Calculated properties

In the lab, AgInS2 (chalcopyrite, I-42d) shows a band gap of 1.9 eV (direct, at unspecified low temperature, electroreflectance).
Q: What does DFT-r2SCAN give for silver indium sulfide [R3̄m]?
A: The calculated minimum direct energy gap is 0.43 eV.

Q: What does PBEsol+U+V give for Mn₂Ca₅O₇ [P1̄] (element: Mn)?
A: The mean U_LR is 5.84 eV, the mean linear-response V (metal–ligand) is 0.67 eV and the d-orbital contribution to the valence band maximum from PBEsol+U+V is 21 %.

Q: What does DFT-r2SCAN give for Zn₃NiCa₆ [Immm]?
A: The ΔHf is -0.14 eV atom⁻¹.

Task: estimate the DFT-PBE result for Tm3Co4Ni3B2 [R3m] (remark: 4f moments left out).
Answer: maximum on-site magnetic moment 0.45 Bohr magnetons, saturation magnetization 0.06 T, magnitude of the spin polarization at the Fermi level 46 % and FM stabilisation energy against the most favourable competing order 2.9 meV per magnetic atom